Calculated properties

HfZn₃Al₃ [R3̄m]
functional: HSEsol
DOS near EF (about ±0.4 eV): 0.251 states/eV per atom
G_VRH: 57.20 GPa
isotropic Young's modulus in the Voigt–Reuss–Hill (VRH) scheme: 141.3 GPa
C11: 197.6 GPa
C12: 48.58 GPa
C13: 38.39 GPa

Zr5Sn3P [P63/mcm], Pb substituting for Sn, 1 in 12
functional: PBEsol
DOS near EF (about ±0.4 eV): 0.513 states/eV per atom

MoRu₄Al₃ [I4/mmm], neutral ruthenium antisite on the molybdenum site, 32 atoms per supercell
functional: r2SCAN
DOS near EF (about ±0.4 eV): 0.537 states/eV per atom

Mg₅Pt₆Al [Immm]
functional: HSE06
DOS near EF (about ±0.4 eV): 0.187 states/eV per atom